{"formula": "C₁₀H₈ClN₃O₂Zn", "sg": "P1̄", "xc": "r2SCAN+rVV10", "Zn 3d orbital occupancy per atom": 10, "centre of gravity of the occupied Zn 3d states with respect to the top of the valence band [eV]": -4.82, "C 2p orbital occupancy per atom": 2.7, "centre of gravity of the occupied C 2p states with respect to the top of the valence band [eV]": -5.10, "O 2p orbital occupancy per atom": 4.8, "centre of gravity of the occupied O 2p states with respect to the top of the valence band [eV]": -3.23}
{"formula": "Ba13Sn8Si6As22", "sg": "I-42m", "xc": "r2SCAN+rVV10", "Ba 5p orbital occupancy per atom": 6.0, "centre of gravity of the occupied Ba 5p states with respect to the top of the valence band [eV]": -13.60, "Sn 5s orbital occupancy per atom": 1.7, "centre of gravity of the occupied Sn 5s states with respect to the top of the valence band [eV]": -6.37, "Sn 5p orbital occupancy per atom": 2.4, "Si 3p orbital occupancy per atom": 2.5}